Calculated properties

Y4Si3 (I-43d) | r²SCAN | ρ 4.30 g/cm3 | E_hull (compound itself excluded from the hull) 6 meV atom⁻¹ | cohesive energy of the solid 5.18 eV per atom | electronic density of states at the Fermi level N(EF) 0.07 per eV per atom
magnesium mercury zinc selenide Mg2HgZnSe4 (I-42m, #121) | r2SCAN+rVV10 | ρ 5.09 g/cm3 | E_hull (compound itself excluded from the hull) 26 meV atom⁻¹ | cohesive energy of the solid 3.08 eV per atom
MgIn2SnN4 (I-42m) | r²SCAN | ρ 6.02 g/cm3 | E_hull (compound itself excluded from the hull) 19 meV atom⁻¹ | cohesive energy of the solid 3.90 eV per atom
ScCoGe (Pnma) | r²SCAN | ρ 6.34 g/cm3 | E_hull (compound itself excluded from the hull) -50 meV atom⁻¹ | cohesive energy of the solid 4.90 eV per atom | electronic density of states at the Fermi level N(EF) 0.29 per eV per atom
barium calcium titanium oxide Ba4CaTi5O15 (P4/mmm, #123) | r²SCAN | ρ 5.69 g/cm3 | E_hull (compound itself excluded from the hull) 22 meV atom⁻¹ | cohesive energy of the solid 6.44 eV per atom
stannite Ag2ZnSnTe4 | r²SCAN | ρ 5.87 g/cm3 | cohesive energy of the solid 2.70 eV per atom | electronic density of states at the Fermi level N(EF) 0.009 per eV per atom
ScSeS (P-1, #2) | r2SCAN+rVV10 | ρ 4.09 g/cm3 | E_hull (compound itself excluded from the hull) 54 meV atom⁻¹ | cohesive energy of the solid 5.06 eV per atom
Ba2TiO4 (P21/c) | r²SCAN | ρ 5.16 g/cm3 | E_hull (compound itself excluded from the hull) -19 meV atom⁻¹ | cohesive energy of the solid 6.16 eV per atom; vs expt.: density = 5.3 g/cm³ (pycnometric)
tetraboron carbide (B4C) (Cm, #8) | r2SCAN+rVV10 | ρ 2.55 g/cm3 | E_hull (compound itself excluded from the hull) -45 meV atom⁻¹ | cohesive energy of the solid 6.71 eV per atom; vs expt.: B4C (R-3m): cohesive energy = 3020 kJ/mol; B4C (rhombohedral, R-3m): density = 2.5 g/cm³
yttrium indium nitride Y7In3N2 (I4/mmm, #139) | GGA-PBEsol | ρ 5.89 g/cm3 | E_hull (compound itself excluded from the hull) 61 meV atom⁻¹ | electronic density of states at the Fermi level N(EF) 0.24 per eV per atom
silver zinc indium telluride AgZnInTe3 (Cm, #8) | r2SCAN+rVV10 | ρ 5.88 g/cm3 | E_hull (compound itself excluded from the hull) 14 meV atom⁻¹ | cohesive energy of the solid 2.88 eV per atom
rubidium potassium selenide Rb2K12Se7 (P-6, #174) | r²SCAN | ρ 2.65 g/cm3 | E_hull (compound itself excluded from the hull) 34 meV atom⁻¹ | cohesive energy of the solid 2.66 eV per atom
Ba3(BO3)As (P6_3/mmc, #194) | r²SCAN | ρ 4.91 g/cm3 | E_hull (compound itself excluded from the hull) -42 meV atom⁻¹ | cohesive energy of the solid 5.50 eV per atom
La2Rh3Bi2 (Pmmn) | r2SCAN+rVV10 | ρ 9.97 g/cm3 | E_hull (compound itself excluded from the hull) -47 meV atom⁻¹ | cohesive energy of the solid 5.24 eV per atom | electronic density of states at the Fermi level N(EF) 0.51 per eV per atom
lanthanum copper tin selenide La3CuSnSe7 (P6_3, #173) | r2SCAN+rVV10 | ρ 6.09 g/cm3 | E_hull (compound itself excluded from the hull) -26 meV atom⁻¹ | cohesive energy of the solid 4.92 eV per atom; vs expt.: density = 6.1208 g/cm³ (hexagonal, calculated from X-ray cell)
thorium zirconium antimonide ThZrSb (I4/mmm, #139) | r2SCAN+rVV10 | ρ 9.14 g/cm3 | E_hull (compound itself excluded from the hull) -51 meV atom⁻¹ | cohesive energy of the solid 5.80 eV per atom | electronic density of states at the Fermi level N(EF) 0.73 per eV per atom
Ba3Mo2O7 (I4/mmm) | GGA-PBEsol | ρ 6.96 g/cm3 | E_hull (compound itself excluded from the hull) 0 meV atom⁻¹ | electronic density of states at the Fermi level N(EF) 0.40 per eV per atom
ZrGeSb (P4/nmm, #129) | r²SCAN | ρ 7.46 g/cm3 | E_hull (compound itself excluded from the hull) 2 meV atom⁻¹ | cohesive energy of the solid 4.69 eV per atom | electronic density of states at the Fermi level N(EF) 0.32 per eV per atom
ordered GaSb0.75As0.25 (R3m, #160) | r2SCAN+rVV10 | ρ 5.54 g/cm3 | E_hull (compound itself excluded from the hull) 27 meV atom⁻¹ | cohesive energy of the solid 3.18 eV per atom | electronic density of states at the Fermi level N(EF) 0.01 per eV per atom
Zr2Ni intermetallic (I4/mmm, #139) | r²SCAN | ρ 7.20 g/cm3 | E_hull (compound itself excluded from the hull) 69 meV atom⁻¹ | cohesive energy of the solid 5.56 eV per atom | electronic density of states at the Fermi level N(EF) 0.70 per eV per atom; vs expt.: Zr2Ni (I4/mcm): density = 7.234 g/cm³ (single crystal, 293 K)
trilayer nickelate La-438 | r2SCAN+U | ρ 6.87 g/cm3 | E_hull (compound itself excluded from the hull) 122 meV atom⁻¹
Hf3O3N2 (Cmcm, #63) | r²SCAN | ρ 9.10 g/cm3 | E_hull (compound itself excluded from the hull) 25 meV atom⁻¹ | cohesive energy of the solid 7.61 eV per atom
Na2ZnSnO4 (P2/m) | r2SCAN+rVV10 | ρ 5.41 g/cm3 | E_hull (compound itself excluded from the hull) 27 meV atom⁻¹ | cohesive energy of the solid 4.23 eV per atom
Ga2GeTe (P-4m2, #115) | r2SCAN+rVV10 | ρ 5.40 g/cm3 | E_hull (compound itself excluded from the hull) 10 meV atom⁻¹ | cohesive energy of the solid 3.37 eV per atom
zirconium aluminum silicide Zr2AlSi (Amm2, #38) | r²SCAN | ρ 5.25 g/cm3 | E_hull (compound itself excluded from the hull) 25 meV atom⁻¹ | cohesive energy of the solid 5.69 eV per atom | electronic density of states at the Fermi level N(EF) 0.48 per eV per atom
scandium indium sulfide ScInS3 (Cmc2_1, #36) | r2SCAN+rVV10 | ρ 3.65 g/cm3 | E_hull (compound itself excluded from the hull) 52 meV atom⁻¹ | cohesive energy of the solid 4.64 eV per atom
sodium iron oxide Na3FeO3 (P2_1/c, #14) | r²SCAN | ρ 3.06 g/cm3 | E_hull (compound itself excluded from the hull) -10 meV atom⁻¹ | cohesive energy of the solid 4.02 eV per atom
Ca4SiAs (P4/mmm, #123) | r2SCAN+rVV10 | ρ 2.52 g/cm3 | E_hull (compound itself excluded from the hull) 22 meV atom⁻¹ | cohesive energy of the solid 3.64 eV per atom | electronic density of states at the Fermi level N(EF) 0.42 per eV per atom
indium vanadium oxide InV2O6 (P-1, #2) | r2SCAN+U | ρ 5.04 g/cm3 | E_hull (compound itself excluded from the hull) 34 meV atom⁻¹
1:2 ordered perovskite barium cobalt niobate | r²SCAN | ρ 6.48 g/cm3 | E_hull (compound itself excluded from the hull) -22 meV atom⁻¹ | cohesive energy of the solid 6.22 eV per atom
Ag2MgGeO4 (Pc, #7) | r²SCAN | ρ 5.67 g/cm3 | E_hull (compound itself excluded from the hull) 39 meV atom⁻¹ | cohesive energy of the solid 4.32 eV per atom
Sc5Pt4Ge6 (Immm) | r²SCAN | ρ 9.11 g/cm3 | E_hull (compound itself excluded from the hull) 36 meV atom⁻¹ | cohesive energy of the solid 5.41 eV per atom | electronic density of states at the Fermi level N(EF) 0.27 per eV per atom